We ran r2SCAN+U on Na2Cu5Ge4O14 (P-1) (remark: without scattering by spins) and found that its BTE-calculated LTC along the a axis at room temperature using r2SCAN+U is 2.56 W m⁻¹ K⁻¹, its lattice contribution to the thermal conductivity along b at room temperature (Peierls–Boltzmann equation, r2SCAN with a Hubbard U correction) is 1.99 W m⁻¹ K⁻¹, its c-axis lattice thermal conductivity at room temperature from the Boltzmann transport equation with r2SCAN+U is 2.95 W m⁻¹ K⁻¹, its lattice thermal conductivity along the most conductive direction at room temperature (BTE, r2SCAN+U) is 4.54 W m⁻¹ K⁻¹ and its average lattice thermal conductivity of the isotopically pure crystal at room temperature (BTE, r2SCAN+U) is 3.12 W m⁻¹ K⁻¹.